Simulation summary

At the r²SCAN level, C in Fd-3m (triaxial tension, σ_1 = σ_2 = σ_3) shows a 3B (3 × bulk modulus) of 1359 GPa.